Calculated properties

Compound  Space group  Case  Functional  Ground-state partial charge on aluminum from Bader analysis [e]  Δq_Bader(Al) relative to the pristine bulk [e]
alpha-Al2O3  R-3c  Ga on Al's site next to interstitial H, charge +1, atom: Al with 6 O at 1.78 to 2.17 Å, 2.1 Å from the defect  r2SCAN  2.52  0.00